Simulation summary

Calculations on a L10 PdPt(110) slab (9.7 Å thin film) with r2SCAN yield a mean distance to the nearest neighbour of 2.730 Å, a distance between the film's outermost nuclei of 7.919 Å and a shortest distance between two atoms of 2.700 Å. With HSE06, we obtain for a 2D slab of Bi3SbTe6 a theoretical widest gap near the Fermi level of 1.250 eV and a theoretical gap between filled and empty levels of 1.250 eV. With SCAN, we obtain for Sc2Au2SnGe (P-4m2) an electron effective mass of 0.60 electron masses. Calculations on a neutral Ni vacancy (6-fold site) in ZrNi5 (F-43m) (24-atom cell) with optB88-vdW (remark: doubtful) yield a density of states within about 0.4 eV of the Fermi level of 1.100 states/eV per atom. With PBE, we obtain for Cu2SO5 (C2/m) a mean distance from S to its 4 nearest neighbours of 1.501 Å. When SrMnO3 (cubic, Pm-3m) is measured, the ordered moment is 2.6 μB (for Mn, 77 K). With PBEsol, we obtain for strontium manganese trioxide (P63/mmc) (remark: not the ground state) a largest spin moment on one atom of 2.678 μB. Calculations on a neutral Si self-interstitial in ordered Ge1.5Si1.5N4 (R3) (pure-element reservoirs, 28-atom supercell) with r2SCAN (remark: doubtful) yield a formation energy of 7.44 eV. Calculations on a ThTl3(111) slab (Pm-3m) (8.2 Å thin film) with r2SCAN yield a density of states within about 0.2 eV of the Fermi level of 0.828 states/eV per atom. Calculations on Ca3MgF8 (Pm-3m) with PBE (remark: doubtful: the cell and its end members may not have kept one structure) yield an energy of mixing from CaF2 and MgF2 in the Fm-3m structure of 28.25 meV/atom. Calculations on the (111) surface of AgSn2 (Fm-3m) (7.9 Å film) with PET-OMat-S (machine-learned potential) yield a surface energy of 0.34 J/m². With PBE, we obtain for a Cs2SnBr2I4(110) slab (Imm2) (6.9 Å thin film) a surface energy of 0.04 J/m². With PBEsol, we obtain for YZrPt2 (Amm2) a lattice constant a of 4.377 Å, a lattice constant b of 3.509 Å, a lattice constant c of 10.35 Å, a density of 11.91 g/cm³, a mean distance to the nearest neighbour of 2.792 Å and a shortest distance between two atoms of 2.764 Å. With optB88-vdW, we obtain for a WMo2(001) slab (Fmmm) (6.7 Å thin film) a density of states within about 0.2 eV of the Fermi level of 0.975 states/eV per atom. With SCAN, we obtain for Ta substituting for Hf in C14 HfAl2 (P63/mmc) (1 in 12) a density of states within about 0.4 eV of the Fermi level of 0.317 states/eV per atom. Calculations on an ordered W0.5Mo0.5Si2(100) slab (C2/m) (7.9 Å thin film) with PBE yield a work function of 4.48 eV. With r2SCAN, we obtain for a neutral vacancy on the Zn sublattice in ZnCdTi2O6 (R3) (40 atoms/cell) a mean outward shift of the defect site's first shell of neighbours of 0.147 Å and a largest shift of a host atom of 0.169 Å. Calculations on a caesium hexafluorobromate(11-20) slab (R-3) (4.0 Å thin film) with PBEsol yield a mean distance to the nearest neighbour of 2.028 Å, a distance between the film's outermost nuclei of 2.684 Å and a shortest distance between two atoms of 1.882 Å. Calculations on a trimagnesium diphosphide(11-20) slab (P-3m1) (12.4 Å thin film) with PBEsol yield a surface energy of 0.95 J/m². Calculations on a FeNiP4(110) slab (P2/m) (5.0 Å thin film) with r2SCAN (remark: doubtful) yield a work function of 4.68 eV. Calculations on ordered Ga0.2Al0.8P (I-4m2) with PBE (remark: doubtful) yield an electron effective mass of 0.35 electron masses. Calculations on a 2D slab of In4Te2SeS (Pm) (1L) with PBE+D3(BJ) yield a mean distance to the nearest neighbour of 2.668 Å, a height between the outermost atoms of 5.814 Å, a lattice constant a of 4.133 Å and a lattice constant b of 7.106 Å. With PET-MAD-S 1.6 (machine-learned potential), we obtain for a B2AsSb(11-20) slab (R3m) (7.0 Å thin film) a surface energy of 1.35 J/m². With PBE, we obtain for a neutral Zn vacancy (next to 4 S) in Cd2Zn3S4Se (R3m) (40-atom cell) (remark: doubtful: the moment doesn't fit the electron count, so bands are partly filled on this k-mesh) a net spin moment of the cell of 1.575 μB and a largest spin moment on one atom of 0.206 μB. Calculations on an ordered Ge0.5Si0.5O2(110) slab (C2221) (5.1 Å thin film) with PBE yield an ionization energy of 8.41 eV. Calculations on titanium monosilicide (Cmmm) with BLYP yield a density of states within about 0.4 eV of the Fermi level of 0.604 states/eV per atom. Calculations on a sheet of SnGeSb4Te8 with SCAN (remark: doubtful) yield an ionization energy of 4.53 eV. Calculations on a Ga3P2As(100) slab (I-4m2) (7.8 Å thin film) with MS2 yield an electron affinity of 4.15 eV. With PBEsol, we obtain for an ordered Ta0.25Nb0.75O2(010) slab (Cmmm) (10.4 Å thin film) a work function of 3.79 eV. Calculations on a 2D slab of tetragonal LaOBiS2 (2L) with MACE-MPA-0+D3(BJ) (machine-learned potential) yield a cleavage energy of 0.80 J/m². With PBE, we obtain for θ-CuGa2 (P4/mmm) a density of states within about 0.4 eV of the Fermi level of 0.255 states/eV per atom. Calculations on chalcopyrite In0.5Ga0.5Sb with PET-OMAD-S (machine-learned potential) yield an elastic constant C44 of 29.17 GPa, a Poisson's ratio (Hill average) of 0.289, a Vickers hardness (empirical estimate) of 3.302 GPa, a longitudinal speed of sound in a polycrystal of 3.610 km/s, a transverse speed of sound in a polycrystal of 1.966 km/s and an elastic Debye temperature of 206.9 K. With WC, we obtain for the (001) surface of FeB-type HfSi (Pnma) (15.6 Å film) (remark: doubtful: it includes the strain energy of another functional's geometry) a surface energy of 2.61 J/m².